First-principles data

According to r²SCAN, an O atom (bonded to 1 In and 3 Ga; 3.94 Å from the defect) at interstitial H (charge -1; as H on metal; nearest metals Zn at 1.7 Å, Ga at 2.0 Å, In at 2.2 Å, In at 2.3 Å and Zn at 2.9 Å) in amorphous indium gallium zinc oxide with an atomic ratio of In:Ga:Zn = 2:3:1 (remark: such values missed their lab check; a learned potential made the glass; usually not the lowest form at this charge) has an oxygen-17 quadrupolar coupling C_Q of 2.62 MHz and an electric-field-gradient (EFG) asymmetry η of 0.74.

According to G0W0@ωB97X-D3(BJ)//ωB97X-D3(BJ), gaseous PEt2 (name: diethylphosphorus) (remark: not checked against measurements) has a negative of the energy of occupied level 7 relative to vacuum, counted from the highest, degenerate levels grouped of 13.1 eV, a negative of the energy of occupied level 8 relative to vacuum, counted from the highest, degenerate levels grouped of 13.6 eV, a negative of the energy of occupied level 9 relative to vacuum, counted from the highest, degenerate levels grouped of 14.1 eV, a negative of the energy of occupied level 10 relative to vacuum, counted from the highest, degenerate levels grouped of 15.2 eV, a negative of the energy of occupied level 11 relative to vacuum, counted from the highest, degenerate levels grouped of 15.7 eV and a negative of the energy of occupied level 12 relative to vacuum, counted from the highest, degenerate levels grouped of 17.1 eV.

According to GGA-PBEsol, zinc blende AlN co-doped with 25% Be and 25% Si on the cation sites (zero pressure, one Al₂₄Be₁₂Si₁₂N₄₈ SQS) (remark: not checked against measurements) has an a-axis length of 4.230 angstrom.

According to r2SCAN+rVV10, a surface O atom (bonded to 3 Zr, and to C of the adsorbate; 1.2 Å below the adsorbate-free surface's top heavy atom) beside intact adsorbed CO2 on hydroxyl-covered monoclinic ZrO₂(-111) with a bridging OH density of 4.5 × 10¹⁴ cm⁻² (θ = 0.75 nm⁻²) (remark: a bond of the surface opens) has a minimum O–Zr bond length of 2.25 angstrom, a longest O–Zr bond of 2.39 angstrom and a bond length between surface O and adsorbate C of 1.36 angstrom.

According to HSE06, a nitrogen atom occupying an oxygen lattice site adjacent to an oxygen vacancy defect (NO–VO) in tetragonal germanium dioxide (charge 0, spin 1/2, about C2v symmetry, nucleus: O with 3 Ge at 1.87 to 1.93 Å, 3.99 Å from the atom with the most spin, mean of 4 alike) (remark: this charge is never the stable one) has a ¹⁷O isotropic hyperfine coupling constant of -23.3 MHz, an anisotropic ¹⁷O hyperfine coupling constant b (A∥ = a + 2b) of -1.92 MHz, an eQV_zz/h at the ¹⁷O nucleus of 7.80 MHz, an EFG asymmetry (Vxx − Vyy)/Vzz of 0.03, an integrated spin magnetization in the atom's Voronoi volume of 0.019 electrons and a net s-electron spin within the atom's projector augmented-wave sphere of 0.003 electrons.

According to harmonic transition-state theory on r2SCAN+rVV10//rev-vdW-DF2, SiH₃I* → SiH₂I* + H* on the Sc/Si-terminated ScSi(010) surface (lattice constants c < a < b) (remark: the same calculation in rev-vdW-DF2 missed its lab check on barriers; the path may rise further; the barrier may be far too high, as the path may not begin at the reactant's lowest pose; it probably has a faster way to split; only an estimate, as no saddle converged) has a log10 of the reaction probability per gas-surface collision at 300 °C of 0.0.

According to transition-state theory on HSE06-D3(BJ)//r2SCAN+rVV10, the reaction Cl* + H* → HCl(g) (recombinative desorption) at two top atoms that face each other across a trough (Si-Cl and Si-H) on otherwise H-covered Si(110) (1.25 nm² cell) (remark: r2SCAN+rVV10 missed its lab check on barriers; the products lie above the transition state) has a log10(k/s⁻¹) at 400 °C of -7.5, a log10(k/s⁻¹) at 600 °C of -2.5, a log10(k/s⁻¹) at 800 °C of 0.6 and a log10(k/s⁻¹) at 1000 °C of 2.8.

According to r²SCAN, interstitial hydrogen in amorphous indium tin zinc oxide (In:Sn:Zn = 3:1:2) (mean for O sites with a first coordination shell of 1 In, 1 Sn and 2 Zn) (remark: a learned potential made the glass; not checked against measurements) has a ΔE_site relative to the average oxygen site (charge +1) of 0.03 eV.

At the HSE06 level, Ni on Mo's site in 2H-MoSe2 [P63/mmc] shows a distance between Ni and its nearest neighbor Se in the +1 charge state of 2.33 angstrom, an off-center displacement of Ni (charge state +1) of 0.42 angstrom, a distance between Ni and its nearest neighbor Se in the 0 charge state of 2.31 angstrom, an off-center displacement of Ni (charge state 0) of 0.62 angstrom, a distance between Ni and its nearest neighbor Se in the -1 charge state of 2.30 angstrom and an off-center displacement of Ni (charge state -1) of 0.64 angstrom.

At the PBE0-D3(BJ)/SMD//B3LYP-D4 level, peracetic acid (PAA) oxidation of the Si–Si bond of the Si model cluster Si(OH)₃–SiF₃ in aqueous solution (3 more waters included explicitly, 1 mol dm⁻³ etchant, oxidation proceeds stepwise) (remark: this method missed its lab check) shows a Gibbs energy change ΔG for forming the prereaction complex from the separated reactants at 25 °C of 9.2 kJ/mol, a relative Gibbs energy of TS1 (Si-O bond forming and H transfer, 25 °C, separated reactants taken as zero) of 20.9 kJ/mol, a Gibbs energy change on forming the intermediate (bond not yet broken) from the isolated reactants at 25 °C of 5.5 kJ/mol, a relative Gibbs energy of TS2 at 25 °C (forming Si-O, breaking Si-Si and O-O, transferring H, separated reactants = 0) of 17.6 kJ/mol and a Gibbs energy ΔG of the post-reactive complex relative to the reactants at infinite separation (25 °C) of -557.0 kJ/mol.

According to r²SCAN, a Ga atom (bonded to 4 O and 1 H; to 4 O without the defect; 1.92 Å from the defect) at interstitial H (charge -1; as H on metal; nearest metals Ga at 1.7 Å, Ga at 1.9 Å, Ga at 2.8 Å, Ga at 2.9 Å and In at 3.3 Å) in amorphous indium gallium zinc oxide with an atomic ratio of In:Ga:Zn = 3:2:1 (remark: such values missed their lab check; a learned potential made the glass; usually not the lowest form at this charge) has a ⁷¹Ga C_Q of 15.5 MHz and an electric-field-gradient (EFG) asymmetry η of 0.60.

At the r2SCAN+rVV10 level, an N atom (in C8H25HfN4; bonded to 2 C and Hf; one of 3 alike) of reacted Hf(NMe2)4 (turned into C8H25HfN4 (with H from the slab, on O)) on dimerized (100) face of Si₀.₅Ge₀.₅, each dimer carrying OH on its silicon atom and H on its germanium atom, with the OH groups zigzagging from side to side along the row (θ = 0.82 nm⁻²) (remark: one random arrangement of the alloy; other products may be lower) shows a minimum N–C bond length of 1.44 angstrom, a longest N–C bond of 1.45 angstrom, a bond length d(N-Hf) of 2.04 angstrom and a vertical offset Δz from the highest non-H atom of the pre-adsorption surface of 2.8 angstrom.

At the rev-vdW-DF2 level, the dissociation of adsorbed cyclopentadienylaluminium dichloride into adsorbed AlCpCl and an adsorbed Cl atom on the (110) surface of Al/Ru-terminated RuAl shows a d(Al–Cl) at the transition state for the bond being cleaved of 2.61 angstrom, a rigid-slab imaginary frequency at the first-order saddle point, given as a positive number of 89 cm⁻¹, a net charge on the adsorbate at the saddle point (Bader partitioning) of -0.41 e and a ZPE correction to the forward barrier of -0.02 eV.

At the r2SCAN ΔSCF on r2SCAN+rVV10 geometries level, an Al atom (in AlCl; bonded to Cl, and to 3 O of the surface) of the adsorbed product of the step O-H* + O-AlMeCl* → (O)2AlCl* + CH4 (earlier: AlMe2Cl monomer binds at O-H and loses Me as CH4) on hydroxylated hexagonal La2O3(0001), with 10.0 OH per nm² (coverage 0.83 per nm²) (remark: its lab check passed, but had no case like this; one of several forms of this termination; the surface is metastable, as it has a lower form; its calibration, in a metal, may not carry over; the product may have lower forms; a little less sure, as it converged slowly) shows an Al 2p3/2 binding energy (referenced to the vacuum level of the adsorbate-free surface, calibrated to one measured line) of 76.70 eV.

According to r2SCAN ΔSCF on r2SCAN+rVV10 geometries, a C atom (bonded to 2 C and F, and to Mg of the surface) of intact adsorbed hexafluorobutadiene on clean MgO(100) slab (θ = 0.71 nm⁻²) (remark: its lab check passed, but had no case like this; at best metastable, as a reacted form is lower) has a C 1s binding energy (referenced to the vacuum level of the adsorbate-free surface, calibrated to one measured line) of 290.21 eV.

According to HISS + transition-state theory with a kT/h prefactor, a regular N atom near the interface of Si₄O₅N₂ on Si(001) (0.1 Å into the amorphous Si4O5N2 from interface 2, total charge +1, reaction: H in a bond of the channel → H on the interface's N) (remark: one path at one site in one model; the reactants have a lower arrangement; not checked against measurements) has a base-10 logarithm of the zero-point-corrected forward rate in s⁻¹ at 125 °C of -6.9 and a base-10 logarithm of the zero-point-corrected forward rate in s⁻¹ at 400 °C of 1.4.

According to rev-vdW-DF2 on r2SCAN+rVV10 geometries, the reaction Se-Se + CH3OH → Se-OCH3 + H-Se of one molecule with one Se-Se bond in non-crystalline GeSe₂ (at one 2.31 Å bond picked for a low product, with the attacked Se bonded to 1 Se and 1 Ge, and the leaving Se to 1 Se and 1 Ge at an angle of 108° to the bond) (remark: barely checked against measurements; a learned potential made the glass; probably about 0.2 eV too low, to judge by coupled cluster on molecules; the highest of 2 saddles) has an energy of the transition state with respect to the separated reactants (free molecule and glass) of 1.63 eV and an Ea (from the molecule's lowest state next to the bond) of 2.10 eV.

According to PW6B95-D3(BJ)//ωB97X-D3(BJ), the reactant-complex minimum on the gas-phase potential energy surface for MoOF₄ + Si(OSiH₃)₃ → MoF₄ + Si(O)(OSiH₃)₃ (doublet; second reactant: a molecular model of an E′ centre, which is a threefold Si with an unpaired electron; surface modeled: silica) (remark: not checked against measurements) has a H(298 K) − ΣH(free reactants, 298 K) of -22.1 kJ/mol.

At the r²SCAN level, diffusion of interstitial fluorine in Ta₄N₅ (tantalum nitride) [I4/m, tetragonal] (on the way F takes a site of N and pushes that atom out, at the highest saddle for diffusion along [001], F next to 2 Ta and 2 N) shows a F Bader charge of -0.72 e and a volume of the F atom's Bader basin of 8.3 Å3.

According to HSE06 on r2SCAN geometries, a Zn atom (bonded to 3 O and 1 H; to 4 O without the defect; 1.64 Å from the defect) at interstitial H (charge -1; as H on metal; nearest metals Zn at 1.6 Å, Zn at 1.6 Å, In at 2.9 Å, In at 2.9 Å and In at 3.2 Å) in In-Zn-O in the amorphous phase (In:Zn at. ratio 1:1) (remark: such values missed their lab check; a learned potential made the glass; usually not the lowest form at this charge; includes a lasting rearrangement of the glass; the sign means little, as η is near 1) has a ⁶⁷Zn C_Q of 13.1 MHz.

At the r²SCAN level, interstitial H paired with interstitial N in niobium [Im-3m, cubic] (108-atom host supercell) (remark: not checked against measurements; the interaction reaches far, so further shells and periodic images may matter; only an order of magnitude, with no vibrational entropy) shows a log₁₀ K_pair at 100 °C (dilute-limit equilibrium ratio of pair concentration to the product of isolated-solute concentrations, all per host atom) of 1.4 and a log₁₀ K_pair at 400 °C (dilute-limit equilibrium ratio of pair concentration to the product of isolated-solute concentrations, all per host atom) of 1.1.

According to rev-vdW-DF2, gaseous Pt(C8H8NO)2 (C8H8NO has SMILES CC([O-])=Cc1ccccn1) (from the P21/c structure with 2 formula units per primitive unit cell, hypothetical, modelled on the Pd analogue's crystal packing) has a dipole moment magnitude of 0.11 D, a lowest harmonic frequency of 29 cm⁻¹, an average Pt–O bond length of 2.002 angstrom and an average Pt–N bond length of 2.041 angstrom.

At the TASK on r2SCAN+rVV10 geometries level, 2H-MoSe₂:Te (P63/mmc, [Te] = 6.7×10²⁰ cm⁻³, 2.08% of Se sites) (layered crystal in bulk form, neutral dopant superlattice, r2SCAN+rVV10 cell parameters of the undoped host, SOC excluded) (remark: not checked against measurements) shows a conduction band velocity renormalization v/v_undoped at the nominal Fermi level for one electron per dopant (corrected for Brillouin-zone folding) of 1.03, a conduction-band unfolding weight at the nominal Fermi energy for one electron per impurity of 95 %, a contribution of tellurium orbitals to the conduction band at the hypothetical Fermi surface for one electron per dopant of 0.9 % and a host CB weight on the substitution site before doping (at EF for one electron per dopant) of 0.5 %.

According to HSE06, an aluminum atom occupying a zirconium lattice site adjacent to a fluorine atom occupying an oxygen lattice site (AlZr–FO) in HZO [Pc, monoclinic] (polar orthorhombic phase, Hf and Zr in alternate (001) planes, charge +1, spin 1/2, on the O site with 2 Hf and 1 Zr at a mean 2.11 Å, about C1 symmetry, nucleus: O with 2 Zr at 2.00 to 2.25 Å and 1 Hf at 2.13 Å, 2.78 Å from the atom with the most spin) (remark: a lower, rearranged state exists) has a net p-electron spin within the atom's projector augmented-wave sphere of 0.028 electrons.